SiTe2 [#122] | DFT (PBEsol) | E_form 0.00 eV atom⁻¹
intermetallic BaAl2Cd2 [#139] | DFT (PBEsol) | E_form -0.22 eV atom⁻¹